V11Ir (space group No. 12), Va_V^{0} (site 1 of 5), supercell of 24 atoms by r2SCAN+SOC → DOS within ~0.4 eV of EF 1.239 states/eV per atom
HfTi5N4 (space group P-1), S substituting for N (next to 1 Hf and 5 Ti), 1 in 12 by HSE06 → DOS within ~0.4 eV of EF 0.397 states/eV per atom